Calculated properties

| Compound | Symmetry | Case | Method | Remark | Result | experiment |
|---|---|---|---|---|---|---|
| ZnSc2PbO6 | P-6m2 | - | SevenNet-l3i5 (machine-learned potential) | - | bulk modulus K 144 GPa | - |
| ordered VSe0.5S0.5 | C2/m | - | MACE-MPA-0 (machine-learned potential) | - | volume per atom 15 A^3/atom | - |
| ordered TiGe0.25Si1.75 | C2 | -1.5% [001] uniaxial strain | DFT-PBEsol | - | volume per atom 14 A^3/atom | - |
| SnSi5 | I-4m2 | - | DFT-PBE | - | lowest optical phonon frequency at Γ (imaginary shown as negative) 84.67 cm-1 | - |
| LiGaMo2O8 | P-1 | under biaxial strain of -1.2% in the (010) plane | r2SCAN+SOC | - | electron effective mass m* 5.55 m₀ | - |
| rutile HfO2 | P42/mnm | - | MACE-MPA-0+D3(BJ) (machine-learned potential) | - | bulk modulus K 218 GPa | HfO2 (PbCl2 type, Pnma): bulk modulus = 340 GPa |
| ordered Mg0.25Cd0.25Zn0.5Te | P3m1 | - | WC | - | volume per atom 31 A^3/atom | - |
| HfNbTi2Si4 | Pmmm | pressurized to 7.5 GPa | RPBE | - | density of states within about 0.2 eV of the Fermi energy 0.539 states/eV per atom | - |
| Al3B5N8 | Pmm2 | at 3 GPa | DFT-r2SCAN | - | calculated Eg^dir 3.417 eV | - |
| Y3Sc2InN6 | P2/m | - | PW91 | - | electron effective mass m* 0.26 m₀ | - |
| ordered Si0.5Sn0.5 | F-43m | - | DFT-PBEsol | - | volume per atom 27 A^3/atom | - |
| Ta2Mo4CN5 | P3m1 | under biaxial strain of -1% in the (0001) plane | DFT-PBE | - | density of states within about 0.4 eV of the Fermi energy 0.384 states/eV per atom; energy difference ΔE with respect to the unstrained lattice 4.514 meV per atom; mean biaxial stress (tension positive) -6.772 GPa | - |
| HfMo2N3 | Cm | - | DFT-PBE | - | calculated density 10.65 g/cm3; average nearest-neighbor distance ⟨dNN⟩ 2.186 angstrom; unit cell dimension a 12.53 angstrom; cell length b 2.965 angstrom; c-axis lattice parameter 7.658 angstrom; interaxial angle β in the conventional cell 115.3 deg | - |
| KCo2Zn6In3 | P6/mmm | - | DFT-PBE | - | net magnetization 0.1 Bohr magnetons per atom | - |
| Ni | - | - | MEAM (force field) | - | polycrystalline shear modulus in the Voigt-Reuss-Hill approximation 93.11 GPa; polycrystalline Young's modulus (Hill) 239.8 GPa; C11 261.7 GPa; C12 151.1 GPa; C44 132.0 GPa; ν (Hill average) 0.287 | shear modulus = 79 GPa (fcc, polycrystal), Young's modulus = 210 GPa (fcc), C11 = 246.5 GPa (fcc), C12 = 150 GPa (fcc, single crystal, 300 K), C44 = 125 GPa (single crystal, 300 K), Poisson's ratio = 0.31 (fcc) |
| HfN | P6_3/mmc | +2.4% [0001] uniaxial strain | PW91 | - | density of states within about 0.2 eV of the Fermi energy 0.281 states/eV per atom | - |
| CaAu2ZrSe4 | I-4m2 | - | DFT-PBE | - | ΔHf -0.8 eV atom⁻¹ | - |
| Ba2ZrNbO6 | P4/mmm | -4.5% [001] uniaxial strain | DFT-PBE | - | density of states within about 0.2 eV of the Fermi energy 0.208 states/eV per atom; energy difference ΔE with respect to the unstrained lattice 27.61 meV per atom; uniaxial tensile stress (negative in compression) -14.15 GPa | - |
| Mn2Pd3Ag3 | I4mm | +1.5% [001] uniaxial strain | DFT-PBE | - | net magnetization 1.1 Bohr magnetons per atom | - |
| IrPtS2Te2 | Cm | - | PBE+D3(BJ) | - | shortest Te–neighbor distance in the first coordination shell 2.593 angstrom; maximum first-shell Te–neighbour separation r_max 2.638 angstrom | - |
| ordered Ga0.5In0.5Sb | C2/m | - | DFT-r2SCAN | - | lowest optical phonon frequency at Γ (imaginary shown as negative) 17.35 cm-1 | - |
| KLaZr2O6 | Imm2 | - | vdW-DF-C09 | doubtful: it includes the strain energy of another functional's geometry | ΔHf -3.5 eV atom⁻¹ | - |
| W2VN3 | P-6 | in the unit cell of Ta2VN3 | optB88-vdW | doubtful | spin polarization P close to the Fermi level 36.11 %; maximum local spin moment 0.686 Bohr magnetons | - |
| MgS | P3m1 | - | DFT-PBE | - | harmonic mean of the directional hole effective masses 0.872 m₀ | - |